Calculated properties

DFT-HSE06 predicts that In3BP4 (R3m) has a calculated E_g of 0.41 eV.
DFT-r2SCAN predicts that the beryllium cadmium oxide BeCdO₂ (I-42d, No. 122) (P = 3 GPa) has a unit cell dimension a of 4.641 Å, a length of lattice vector c of 7.540 Å, a calculated density of 6.276 g/cc, an average nearest-neighbor distance of 1.788 Å, a shortest bond length from O to its first coordination sphere of 1.649 Å and a maximum first-shell O–neighbour separation r_max of 1.649 Å.